First-principles data

- monoclinic ZrVS2Se2 in No. 6, -1% uniaxial strain along [001]: DFT (LDA) electronic density of states near the Fermi level (within about 0.2 eV) 0.622 states/eV per atom, spin polarization around the Fermi energy 39.93 %, largest atomic spin magnetic moment 0.698 Bohr magnetons
- orthorhombic TaMo2 in No. 69: DFT (LDA) electronic density of states near the Fermi level (within about 0.2 eV) 0.535 states/eV per atom